With DD-PBE0 on HSE06 geometries, we obtain for Si on Ga's site next to a vacancy of Ga in wurtzite GaN [P63mc] (charge +1, spin 3/2, about C1 symmetry, nucleus: Ga with 4 N at 1.92 to 1.98 Å, 5.16 Å from the atom with the most spin) (remark: a state with opposed spins is lower; the ground state is unsure) a quadrupole coupling eQVzz/h of ⁶⁹Ga of -11.3 MHz and a net spin on the atom (in its Voronoi cell) of -0.005 electrons.